Computed values

compound; symmetry; functional; absorption of a small sphere in water (400 to 700 nm) [μm²/μm³]; absorption of a small sphere in water (700 to 1350 nm) [μm²/μm³]
tetragonal LaMgGe₂; I4₁/amd; r2SCAN; 13; 5.7
bcc radium; -; r2SCAN; 44; 8.1